DFT results

We ran HSE06 on Ca₄Pd₃PtIn₂ [P1, triclinic] and found that its calculated band gap is 0.00 eV.